When LiTlFe2Br8 (C2/m) is calculated with HSE, the sizes of the largest moments within atomic spheres (Fe) is 3.92 μB and the sizes of the largest moments within atomic spheres (Br) is 0.14 μB.

When Sc5SbS4 (Immm) is calculated with HSE, the calculated band gap is 0.0 eV.

When Ba2CrSe4 (Pnma) is calculated with HSE, the calculated least direct gap is 1.07 eV.

We ran r²SCAN on RbKTiO3 (P21/m) and found that its electrons per atom (filled shells, O 2p) is 5.0 and its band centre from the valence band top (filled shells, O 2p) is -1.45 eV.

When Ba2SiO4 (barium orthosilicate) (P21/m) is calculated with r²SCAN, the distance to the next valence band is 0.00 eV.

We ran r²SCAN+rVV10 shifted to the HSE06 gap on C32H26N2 (P-1) and found that its refractive index at 589 nm (at 51° from a) is 1.75, its refractive index at 589 nm (at 55° from a) is 1.95 and its refractive index at 589 nm (at 35° from c) is 2.20.

When Ti2AuZn2 (P4/mbm) is calculated with r²SCAN, the sizes of spin moments (with spin-orbit coupling, Ti) is 0.33 μB.

We ran r²SCAN+rVV10 on Ir3Te8 (R-3) and found that its mean Bader basin volume (Ir) is 20.2 Å³ and its mean Bader basin volume (Te) is 26.1 Å³.

When Ba4Mn3PuO12 (C2/m) is calculated with r²SCAN+U, the nearest neighbours (Mn–O) is 1.86 Å, the nearest neighbours (Pu–O) is 2.17 Å and the nearest neighbours (Ba–O) is 2.78 Å.

When MgSiAsP (Cc) is calculated with r²SCAN, the bulk modulus is 72 GPa.

We ran r²SCAN+rVV10 on Ca2IrSi (R3m) and found that its plasma frequency is 4.40 eV, its rms Fermi velocity is 5.37 ×10⁵ m/s, its resistivity times mean free path is 14.5 ×10⁻¹⁶ Ω m², its lowest plasma frequency is 2.92 eV, its highest plasma frequency is 4.98 eV and its resistivity times mean free path along best axis is 11.8 ×10⁻¹⁶ Ω m².

We ran r²SCAN on La2MgRhO6 (P21/c) and found that its site moments (Rh) is 0.51 μB.

We ran r²SCAN on Ca2MnIr4Ge3 (P-4m2) and found that its largest spin moment within a sphere is 3.64 μB.

We ran r²SCAN+rVV10 shifted to the HSE06 gap on C15H13NO5 (P1) and found that its refractive index at long wavelengths is 1.79, its electronic permittivity is 3.20, its refractive index at 589 nm is 1.84, its birefringence at long wavelengths is 0.280, its birefringence at 589 nm is 0.332 and its Abbe number is 18.

When La2MgNi3Sb4 (P-4m2) is calculated with r²SCAN, the electrons per atom (filled shells, La 5d) is 2.3, the band centre from the Fermi level (filled shells, La 5d) is -2.98 eV, the electrons per atom (filled shells, La 4f) is 0.2, the band centre from the Fermi level (filled shells, La 4f) is -1.72 eV, the electrons per atom (filled shells, Ni 3d) is 9.0 and the band centre from the Fermi level (filled shells, Ni 3d) is -1.93 eV.

When Y3PtN (Cmcm) is calculated with r²SCAN, the net spin moment (with spin-orbit coupling) is 0.31 μB per formula unit.